Simulation summary

formula, space group, theory, V/N [Å³ per atom]
SrAg3, R-3m, HSE12s, 26.1